DFT results

Task: estimate the r²SCAN result for La5ZrZn6Sn6 (P31m, no. 157) (close pair).
Answer: density of electronic states g(E) within roughly 0.4 eV on either side of the Fermi level 0.346 states/eV per atom and binding energy Eb of the defect pair (negative for attraction) -0.599 eV

Q: What does HSE03 give for a neutral C-site vacancy (V_C) (site 2 of 4) in Zr6NbMoC8 (C2/m, no. 12) (48-atom cell)?
A: The density of electronic states g(E) within roughly 0.4 eV on either side of the Fermi level is 0.199 states/eV per atom.

Task: estimate the SOGGA result for a Ga dopant on a Sn site (Ga_Sn) (6-fold site) in Pt2AuSn4 (R-3m, no. 166) (1 in 16).
Answer: density of electronic states g(E) within roughly 0.4 eV on either side of the Fermi level 0.346 states/eV per atom

Task: estimate the HSE06 result for a neutral H interstitial (H_i) in Sr2Zn4GeSi3 (P-4m2, no. 115) (30-atom cell).
Answer: density of electronic states g(E) within roughly 0.4 eV on either side of the Fermi level 0.146 states/eV per atom

Q: What does HSE12s give for 1T-TaSe2 (P-3m1)?
A: The density of electronic states g(E) within roughly 0.4 eV on either side of the Fermi level is 0.411 states/eV per atom.

Q: What does r²SCAN give for Mg3La4 (P2/m, no. 10)?
A: The density of electronic states g(E) within roughly 0.4 eV on either side of the Fermi level is 1.258 states/eV per atom.

Task: estimate the HSE12 result for a neutral Ru-site vacancy (V_Ru) in YRu2GeP (I4mm, no. 107) (25-atom cell).
Answer: density of electronic states g(E) within roughly 0.4 eV on either side of the Fermi level 0.290 states/eV per atom

Task: estimate the r2SCAN+SOC result for Nb substituting for Hf in Hf4AlP (I422) (1 in 16).
Answer: density of electronic states g(E) within roughly 0.4 eV on either side of the Fermi level 0.416 states/eV per atom

Task: estimate the HSE06 result for a neutral Si-site vacancy (v_Si) in Nb2VSi2 (P4/mbm, no. 127) (30-atom cell).
Answer: density of electronic states g(E) within roughly 0.4 eV on either side of the Fermi level 0.424 states/eV per atom

Task: estimate the r²SCAN result for a neutral Mn-on-Cu antisite (Mn_Cu) (site 1 of 2) in MnAuCu6 (P-6m2, no. 187) (24-atom cell) (remark: not the ground state).
Answer: density of electronic states g(E) within roughly 0.4 eV on either side of the Fermi level 0.378 states/eV per atom, spin polarization near the Fermi level -16.66 %, M_tot per cell 17.36 μB and largest on-site spin moment 4.132 μB

Task: estimate the BEEF-vdW result for a Sn dopant on a Ga site (Sn_Ga) (site 3 of 3) in Ca2Cu3ZnGa4 (P-4m2, no. 115) (1 in 16).
Answer: density of electronic states g(E) within roughly 0.4 eV on either side of the Fermi level 0.410 states/eV per atom

Task: estimate the vdW-DF3-opt2 result for WC-type ZrTe.
Answer: density of electronic states g(E) within roughly 0.4 eV on either side of the Fermi level 0.288 states/eV per atom

Task: estimate the r²SCAN result for MgCuO2 (Cmme, no. 67).
Answer: density of electronic states g(E) within roughly 0.4 eV on either side of the Fermi level 0.270 states/eV per atom

Task: estimate the vdW-DF-cx result for a neutral La-site vacancy (V_La) (site 3 of 5) in La12Y3Sc (P4/mmm, no. 123) (32-atom cell).
Answer: density of electronic states g(E) within roughly 0.4 eV on either side of the Fermi level 1.517 states/eV per atom

Task: estimate the GGA-PBEsol result for a neutral C interstitial (C_i) in PtPd3 (I4/mmm, no. 139) (32-atom cell).
Answer: density of electronic states g(E) within roughly 0.4 eV on either side of the Fermi level 1.478 states/eV per atom

Q: What does r²SCAN give for Fe3Pt2Ni3 (P4mm)?
A: The density of electronic states g(E) within roughly 0.4 eV on either side of the Fermi level is 0.698 states/eV per atom, the spin polarization near the Fermi level is -60.82 % and the largest on-site spin moment is 3.261 μB.

Q: What does GGA-PBEsol give for a neutral As-site vacancy (V_As) (next to 3 Hf and 3 Sr) in SrHf3As4 (P63/mmc, no. 194) (48-atom cell)?
A: The density of electronic states g(E) within roughly 0.4 eV on either side of the Fermi level is 0.375 states/eV per atom.

Q: What does r²SCAN give for Sc substituting for Zr (14-fold site) in Zr3Pt5 (P4/mmm) (1 in 12)?
A: The density of electronic states g(E) within roughly 0.4 eV on either side of the Fermi level is 0.438 states/eV per atom.

Q: What does r2SCAN+rVV10 give for a Pb dopant on a Sc site (Pb_Sc) in NiAs-type ScTe (1 in 24)?
A: The density of electronic states g(E) within roughly 0.4 eV on either side of the Fermi level is 0.741 states/eV per atom.

Q: What does GGA-PBEsol give for a Hg dopant on an Au site (Hg_Au) in V2MoAu (P4/mmm, no. 123) (1 in 8)?
A: The density of electronic states g(E) within roughly 0.4 eV on either side of the Fermi level is 1.055 states/eV per atom.

Q: What does r²SCAN give for V substituting for Al in NiAl2O4 (I41/amd) (1 in 8) (remark: doubtful: the cell isn't fully relaxed)?
A: The density of electronic states g(E) within roughly 0.4 eV on either side of the Fermi level is 0.094 states/eV per atom, the spin polarization near the Fermi level is -12.42 %, the M_tot per cell is 10 μB and the largest on-site spin moment is 1.677 μB.

Task: estimate the HSE06 result for a Zn dopant on a Ga site (Zn_Ga) (site 4 of 6) in Ga6N3P2As (Pm, no. 6) (1 in 12).
Answer: density of electronic states g(E) within roughly 0.4 eV on either side of the Fermi level 0.059 states/eV per atom

Task: estimate the MS-B86bl result for an isolated sheet of ZrSnTe2S2.
Answer: density of electronic states g(E) within roughly 0.4 eV on either side of the Fermi level 0.199 states/eV per atom

Task: estimate the GGA-PBEsol result for Co2PtNi9 (P-3m1).
Answer: density of electronic states g(E) within roughly 0.4 eV on either side of the Fermi level 1.376 states/eV per atom, spin polarization near the Fermi level -65.91 %, Voigt–Reuss–Hill shear modulus 108.0 GPa, E_Hill 281.2 GPa, max. Γ phonon freq. (computed cell) 305.9 cm^-1 and largest on-site spin moment 1.814 μB